Calculated properties

S [P21/c], -3.6% biaxial strain in the (100) plane by HSE06+D3(BJ) -> calculated smallest direct gap 3.333 eV
ThSi2-type yttrium disilicide, (110) biaxial strain, ε = -0.5% by HSE06 -> density of states within about 0.2 eV of the Fermi level 0.278 states/eV per atom, energy relative to the unstrained cell 0.632 meV/atom, mean in-plane stress, positive in tension -0.981 GPa
HP1-silicon disulfide [P2_1/c, #14] by HSE06+BSE -> binding energy of the lowest direct exciton 0.685 eV, refractive index at 589 nm with excitons 2.318
rhombohedral B13N2 by LDA -> density of states within about 0.4 eV of the Fermi level 0.180 states/eV per atom
BiPSe3 [P2_1/m, #11] by r2SCAN -> calculated band gap 0.41 eV
FeCoPt5 [R3m, #160] by EAM (force field) -> bulk modulus 249 GPa
TiZr2C2 [Immm, #71], (001) biaxial strain, ε = +1% by PET-OMat-S (machine-learned potential) -> energy relative to the unstrained cell 3.351 meV/atom, mean in-plane stress, positive in tension 3.617 GPa
C2H9N4O4As [Cc, #9], under 0.5 GPa pressure by HSE06+D3(BJ) -> calculated smallest direct gap 6.457 eV
Ti2SiBiTe2 [P-4m2, #115] by optB88-vdW -> volume 22.0 Å³ per atom
AgPSe2 [R-3m, #166] by MACE-MPA-0 (machine-learned potential) -> shear modulus (Hill average) 20.12 GPa, Young's modulus (Hill average) 54.27 GPa, elastic constant C11 97.73 GPa, elastic constant C12 41.54 GPa, elastic constant C13 46.21 GPa, elastic constant C33 77.14 GPa
La2ZnSi [P4/mmm, #123] by PBEsol (remark: doubtful) -> density of states within about 0.2 eV of the Fermi level 0.556 states/eV per atom
Ir4NiCu5 [P3m1, #156] by PBEsol -> volume 12.7 Å³ per atom